First-principles data

1. magnesium cluster (n = 5) on a bare RuO₂(110) substrate, unreacted with the surface: GGA-PBEsol (remark: the same calculation in r2SCAN+rVV10 missed its lab check; a larger cell may hold a lower, longer shape; rests on an intact structure that is metastable against reacting with the surface; the program warned about an electronic state; the slab's magnetism may be an artefact) energy of the heaped or upright form relative to the flat-lying form 1.55 eV
2. a 4-atom Pd cluster on hydroxylated monoclinic HfO2(-111), with 2.3 terminal OH and 2.3 bridging OH per nm², unreacted with the surface: GGA-PBEsol (remark: the same calculation in r2SCAN+rVV10 missed its lab check; may include a change of the surface itself) energy of the heaped or upright form relative to the flat-lying form -0.50 eV
3. 4-atom antimony nucleus on the surface of monolayer MoSe₂, unreacted with the surface: HSE06+D3(BJ)//r2SCAN+rVV10 (remark: the same calculation in r2SCAN+rVV10 missed its lab check) energy of the heaped or upright form relative to the flat-lying form -1.53 eV
4. a 6-atom In cluster on bare rutile TiO2(110), unreacted with the surface: HSE06+D3(BJ)//r2SCAN+rVV10 (remark: the same calculation in r2SCAN+rVV10 missed its lab check; a larger cell may hold a lower, longer shape; the program warned about an electronic state; depends on the slab's thickness; the flat form isn't level) energy of the heaped or upright form relative to the flat-lying form 0.17 eV
5. Fe_6/1T-HfS₂ (monolayer), unreacted with the surface: GGA-PBEsol (remark: the same calculation in r2SCAN+rVV10 missed its lab check; rests on an intact structure that is metastable against reacting with the surface; its magnetic state differs between methods; the flat form isn't level) energy of the heaped or upright form relative to the flat-lying form -0.13 eV
6. antimony cluster (n = 5) on a bare TaC(100) substrate, unreacted with the surface: RPBE (remark: the same calculation in r2SCAN+rVV10 missed its lab check) energy of the heaped or upright form relative to the flat-lying form 0.33 eV
7. 6-atom antimony cluster adsorbed on the α-cristobalite SiO₂(101) surface bearing 2.4 trimethylsiloxy and 2.4 OH groups per nm², unreacted with the surface: HSE06+D3(BJ)//r2SCAN+rVV10 (remark: the same calculation in r2SCAN+rVV10 missed its lab check; may include a change of the surface itself; the flat form isn't level) energy of the heaped or upright form relative to the flat-lying form -2.44 eV
8. a 6-atom Mg cluster on bare TiN(100), unreacted with the surface: r2SCAN+rVV10 (remark: this method missed its lab check; a larger cell may hold a lower, longer shape) energy of the heaped or upright form relative to the flat-lying form 0.59 eV
9. Zn2/Ta(110), unreacted with the surface: RPBE (remark: the same calculation in r2SCAN+rVV10 missed its lab check) energy of the heaped or upright form relative to the flat-lying form 0.83 eV